## tetragonal AlZrZn2 [P4/mmm, No. 123]
vdW-DF-cx results
density of states within about 0.2 eV of the Fermi energy: 0.462 states/eV per atom
average band velocity magnitude at EF: 5.884 10⁵ m/s

## MnNi2Al [Fm-3m]
r2SCAN meta-GGA results
lowest zone-centre optic mode frequency (negative when imaginary): 191.5 cm⁻¹

## hexagonal YAl2 [P6/mmm, No. 191], ε_biax = -2% in the (0001) plane
MACE-MPA-0 (machine-learned potential) results
lowest zone-centre optic mode frequency (negative when imaginary): 138.8 cm⁻¹

## orthorhombic ordered Ta0.5Nb0.5BiO5 [Amm2, No. 38]
SevenNet-0 (machine-learned potential) results
incompressibility: 35 GPa